Simulation summary

Crystal & Space group & System & Method & Calculated energy gap [eV] \\
\hline
ordered Ba₀.₅Sr₁.₅LaO₃ & C2, #5 & - & hybrid DFT (HSE06) & 0.0 \\
BaZnO2 & P3121 & +1% uniaxial strain along [0001] & DFT-PBEsol & 2.4 \\